First-principles data

| Crystal | System | Method | Remark | Result |
|---|---|---|---|---|
| free-standing (100) slab of polar orthorhombic (Pca21) ZrO2 with 4 cation layers | polar axis c, bare | r2SCAN+rVV10 | not checked against measurements; it may have no barrier to the lower form; only metastable | mean cation Bader charge in cation layer 1 (counted from the face with the higher vacuum level) 2.58 e; mean cation Bader charge in cation layer 2 (counted from the face with the higher vacuum level) 2.67 e; mean cation Bader charge in cation layer 3 (counted from the face with the higher vacuum level) 2.68 e; mean cation Bader charge in cation layer 4 (counted from the face with the higher vacuum level) 2.60 e |
| isolated slab with 5 metal-atom layers built from bulk P21/c Hf0.5Zr0.5O2 in the (-111) orientation | Hf and Zr in alternate planes, with 4 H2O taken up on each face per 44 Å² cell | r2SCAN+rVV10 | not checked against measurements; some molecules are loosely bound and turn easily; sensitive to the arrangement of H | mean cation Bader charge in cation layer 1 (counted from the face with the higher vacuum level) 2.67 e; mean cation Bader charge in cation layer 2 (counted from the face with the higher vacuum level) 2.67 e; mean cation Bader charge in cation layer 3 (counted from the face with the higher vacuum level) 2.67 e; mean cation Bader charge in cation layer 4 (counted from the face with the higher vacuum level) 2.67 e; mean cation Bader charge in cation layer 5 (counted from the face with the higher vacuum level) 2.67 e |
| 5-cation-layer unsupported (100) slab of polar Pmn2_1 HfO2 | indexed on a 3.4 × 5.1 × 3.8 Å cell, bare | r2SCAN+rVV10 | not checked against measurements | mean cation Bader charge in cation layer 1 (counted from the surface, mean of both faces) 2.57 e; mean cation Bader charge in cation layer 2 (counted from the surface, mean of both faces) 2.66 e; mean cation Bader charge in cation layer 3 (counted from the surface, mean of both faces) 2.64 e |